Simulation summary

Crystal	Symmetry	Functional	Shortest distance between rubidium and a neighbouring atom [Å]
rubidium dihydrogen phosphate (RbH₂PO₄)	P2₁/m, No. 11	PBE	3.019